First-principles data

With DFT-r2SCAN, we obtain for NaPbTi₂O₆ (#15) a total solar absorptance of an opaque surface of 84 %, a luminous transmittance T_lum for a 10 nm thin film of 92 %, a spectral extent of optical hyperbolicity of 0.49 eV and an average interband ε₂ between 800 and 2500 nm of 0.76.
With r2SCAN+U, we obtain for LiV2F6 (P42/mnm) a total solar absorptance of an opaque surface of 93 %, a luminous transmittance T_lum for a 10 nm thin film of 100 %, a spectral extent of optical hyperbolicity of 0.10 eV and an average interband ε₂ between 800 and 2500 nm of 0.68.
Calculations on Dy₂Mn₃Cu₉P₇ (#174) with DFT-r2SCAN yield a total solar absorptance of an opaque surface of 51 %, a luminous transmittance T_lum for a 10 nm thin film of 22 %, a spectral extent of optical hyperbolicity of 0.00 eV and an average interband ε₂ between 800 and 2500 nm of 18.
With r2SCAN+rVV10, we obtain for Tl₄OTe (#11) a total solar absorptance of an opaque surface of 61 %, a luminous transmittance T_lum for a 10 nm thin film of 30 %, a spectral extent of optical hyperbolicity of 0.00 eV and an average interband ε₂ between 800 and 2500 nm of 2.3.
With DFT-r2SCAN, we obtain for Sr₂AmVO₆ (#225) a total solar absorptance of an opaque surface of 75 %, a luminous transmittance T_lum for a 10 nm thin film of 93 % and an average interband ε₂ between 800 and 2500 nm of 9.2.
Calculations on Mo₃Zn₃C (#227) with DFT-r2SCAN yield a total solar absorptance of an opaque surface of 41 %, a luminous transmittance T_lum for a 10 nm thin film of 18 % and an average interband ε₂ between 800 and 2500 nm of 52.
With DFT-r2SCAN, we obtain for SrAgAs (#189) a total solar absorptance of an opaque surface of 62 %, a luminous transmittance T_lum for a 10 nm thin film of 37 %, a spectral extent of optical hyperbolicity of 0.00 eV and an average interband ε₂ between 800 and 2500 nm of 3.9.
Calculations on K₃SnAs₃ (#8) with r2SCAN+rVV10 yield a total solar absorptance of an opaque surface of 74 %, a luminous transmittance T_lum for a 10 nm thin film of 57 %, a spectral extent of optical hyperbolicity of 0.00 eV and an average interband ε₂ between 800 and 2500 nm of 1.8.
With DFT-r2SCAN, we obtain for NaInGe (F-43m) a total solar absorptance of an opaque surface of 51 %, a luminous transmittance T_lum for a 10 nm thin film of 31 % and an average interband ε₂ between 800 and 2500 nm of 17.
With r2SCAN+rVV10, we obtain for As₂Se (#164) a total solar absorptance of an opaque surface of 45 %, a luminous transmittance T_lum for a 10 nm thin film of 11 %, a spectral extent of optical hyperbolicity of 0.00 eV and an average interband ε₂ between 800 and 2500 nm of 16.
With DFT-r2SCAN, we obtain for Ba₂AgSn₃ (#69) a total solar absorptance of an opaque surface of 55 %, a luminous transmittance T_lum for a 10 nm thin film of 30 %, a spectral extent of optical hyperbolicity of 0.00 eV and an average interband ε₂ between 800 and 2500 nm of 18.
With DFT-r2SCAN, we obtain for ZrAuAl (#189) a total solar absorptance of an opaque surface of 45 %, a luminous transmittance T_lum for a 10 nm thin film of 20 %, a spectral extent of optical hyperbolicity of 0.00 eV and an average interband ε₂ between 800 and 2500 nm of 34.
With r2SCAN+U, we obtain for LuPu₂O₆ (#71) a total solar absorptance of an opaque surface of 79 %, a luminous transmittance T_lum for a 10 nm thin film of 72 % and an average interband ε₂ between 800 and 2500 nm of 2.4.
With r2SCAN+rVV10, we obtain for AgSc2InTe4 (Cmcm) a total solar absorptance of an opaque surface of 58 %, a luminous transmittance T_lum for a 10 nm thin film of 25 %, a spectral extent of optical hyperbolicity of 0.00 eV and an average interband ε₂ between 800 and 2500 nm of 4.5.
With DFT-r2SCAN, we obtain for ordered Sr₀.₅Ca₀.₅GaSn (#194) a total solar absorptance of an opaque surface of 48 %, a luminous transmittance T_lum for a 10 nm thin film of 14 %, a spectral extent of optical hyperbolicity of 0.00 eV and an average interband ε₂ between 800 and 2500 nm of 6.9.
Calculations on LaSbO (#12) with DFT-r2SCAN yield a total solar absorptance of an opaque surface of 52 %, a luminous transmittance T_lum for a 10 nm thin film of 48 %, a spectral extent of optical hyperbolicity of 0.99 eV and an average interband ε₂ between 800 and 2500 nm of 26.
Calculations on Ba6Sn2OS (Fm-3m) with r2SCAN+rVV10 yield a total solar absorptance of an opaque surface of 61 %, a luminous transmittance T_lum for a 10 nm thin film of 36 % and an average interband ε₂ between 800 and 2500 nm of 12.
Calculations on WC-type zirconium monotelluride with DFT-r2SCAN yield a total solar absorptance of an opaque surface of 54 %, a luminous transmittance T_lum for a 10 nm thin film of 31 %, a spectral extent of optical hyperbolicity of 0.00 eV and an average interband ε₂ between 800 and 2500 nm of 21.
Calculations on PrMnGe (#129) with DFT-r2SCAN yield a total solar absorptance of an opaque surface of 50 %, a luminous transmittance T_lum for a 10 nm thin film of 25 %, a spectral extent of optical hyperbolicity of 0.00 eV and an average interband ε₂ between 800 and 2500 nm of 22.
With r2SCAN+rVV10, we obtain for ordered Sc₂Te₂.₅Se₀.₅ (#12) a total solar absorptance of an opaque surface of 63 %, a luminous transmittance T_lum for a 10 nm thin film of 33 %, a spectral extent of optical hyperbolicity of 0.04 eV and an average interband ε₂ between 800 and 2500 nm of 2.4.
With DFT-r2SCAN, we obtain for Zn2Sn2As3N (C2) a total solar absorptance of an opaque surface of 63 %, a luminous transmittance T_lum for a 10 nm thin film of 39 %, a spectral extent of optical hyperbolicity of 0.00 eV and an average interband ε₂ between 800 and 2500 nm of 3.4.
With r2SCAN+rVV10, we obtain for SeBr₂Cl₃F₆ (#12) a total solar absorptance of an opaque surface of 69 %, a luminous transmittance T_lum for a 10 nm thin film of 79 %, a spectral extent of optical hyperbolicity of 0.77 eV and an average interband ε₂ between 800 and 2500 nm of 2.4.
Calculations on Lu₆MoSb₂ (#189) with r2SCAN+rVV10 yield a total solar absorptance of an opaque surface of 49 %, a luminous transmittance T_lum for a 10 nm thin film of 24 %, a spectral extent of optical hyperbolicity of 0.00 eV and an average interband ε₂ between 800 and 2500 nm of 29.
With DFT-r2SCAN, we obtain for Ba5Pb3 (I4/mcm) a total solar absorptance of an opaque surface of 56 %, a luminous transmittance T_lum for a 10 nm thin film of 31 %, a spectral extent of optical hyperbolicity of 0.00 eV and an average interband ε₂ between 800 and 2500 nm of 12.
Calculations on LiLuPtPb (#216) with DFT-r2SCAN yield a total solar absorptance of an opaque surface of 51 %, a luminous transmittance T_lum for a 10 nm thin film of 18 % and an average interband ε₂ between 800 and 2500 nm of 12.
With r2SCAN+rVV10, we obtain for ordered Ba₀.₅Sr₀.₅AuBi (#164) a total solar absorptance of an opaque surface of 53 %, a luminous transmittance T_lum for a 10 nm thin film of 17 %, a spectral extent of optical hyperbolicity of 0.00 eV and an average interband ε₂ between 800 and 2500 nm of 10.
Calculations on Y₅Sn₃P (#193) with DFT-r2SCAN yield a total solar absorptance of an opaque surface of 52 %, a luminous transmittance T_lum for a 10 nm thin film of 26 %, a spectral extent of optical hyperbolicity of 0.00 eV and an average interband ε₂ between 800 and 2500 nm of 25.
With DFT-r2SCAN, we obtain for Pu2Ti2O5S2 (I4/mmm) a total solar absorptance of an opaque surface of 78 %, a luminous transmittance T_lum for a 10 nm thin film of 80 %, a spectral extent of optical hyperbolicity of 0.00 eV and an average interband ε₂ between 800 and 2500 nm of 7.1.
With r2SCAN+rVV10, we obtain for SrAgBi (#62) a total solar absorptance of an opaque surface of 54 %, a luminous transmittance T_lum for a 10 nm thin film of 19 %, a spectral extent of optical hyperbolicity of 0.00 eV and an average interband ε₂ between 800 and 2500 nm of 6.6.
Calculations on ordered Sr₄.₅Ca₀.₅Si₃ (#87) with DFT-r2SCAN yield a total solar absorptance of an opaque surface of 59 %, a luminous transmittance T_lum for a 10 nm thin film of 26 %, a spectral extent of optical hyperbolicity of 0.00 eV and an average interband ε₂ between 800 and 2500 nm of 7.3.
With DFT-r2SCAN, we obtain for SrPd₃S₄ (#223) a total solar absorptance of an opaque surface of 58 %, a luminous transmittance T_lum for a 10 nm thin film of 34 % and an average interband ε₂ between 800 and 2500 nm of 12.
Calculations on Ti2PtAl (F-43m) with DFT-r2SCAN yield a total solar absorptance of an opaque surface of 48 %, a luminous transmittance T_lum for a 10 nm thin film of 14 % and an average interband ε₂ between 800 and 2500 nm of 16.